SrCrOF$_4$ (Fdd2) by PBE+U → a 8.096 Å, lattice parameter b 26.33 Å, cell parameter along the c axis 7.272 Å
CaC2-type barium peroxide by PBE+D3(BJ) → static ε$_r$ 15.8; vs measured: static permittivity = 10.7 (C11, at 2 MHz)
PtSe, sheet, on the lattice of PtTe by GGA-PBEsol → vacuum work function 5.17 eV
Sr$_3$ZrSn$_2$O$_9$ (Pmm2) by r²SCAN (remark: doubtful) → ΔH$_f$ -2.82 eV atom⁻¹
niobium digermanide (I4/mmm), started as MoSi2 type by GGA-PBEsol (remark: doubtful: it includes the strain energy of another functional's geometry) → energy per atom referenced to the Fddd structure 32.53 meV per atom
Ni4Ag5Sn3 (P3m1), on the lattice of Ni4Cu5Sn3 by vdW-DF2 → calculated E$_g$ 0.00 eV
SrZn$_2$P$_2$ (P$\bar{3}$m1) by r²SCAN → softest optical mode frequency at q = 0 (negative if unstable) 85.73 cm⁻¹
LiLaRu$_2$O$_6$ (P4/mmm) by HSE → max. atomic spin moment m$_s$ 1.390 μB
strontium hexaboride (Pm$\bar{3}$m), -2.4% uniaxial strain along [110] by GGA-PBEsol → mass density 3.518 g/cm^3, mean nearest-neighbour (NN) spacing 1.873 Å, shortest B nearest-neighbour distance 1.681 Å, distance from boron to the furthest atom in its first coordination sphere 1.757 Å, average lateral strain 0.656 %; vs measured: unstrained SrB6 (Pm-3m): density = 3.39 g/cm³ (288 K)
HfZr$_2$TaO$_8$ (P$\bar{4}$m2), -3% biaxial strain in the (100) plane by DFT-LDA (remark: doubtful) → average DOS within approximately ±0.4 eV of the Fermi level 0.288 states/eV per atom
RuCo$_2$Si$_6$ (P$\bar{3}$m1), +2% biaxial strain in the (11-20) plane by r²SCAN → mean atomic volume 13.5 Å3/atom
InGaSb$_2$ (P3m1) by GGA-PBE → mean atomic volume 33.3 Å3/atom